Simulation summary

formula; space group; method; volume [Å³/atom]
AlGa4P5; I-4; r²SCAN; 20.3
Sr2TlGa3P4; Cm; PET-MAD-S 1.6 (machine-learned potential); 23.7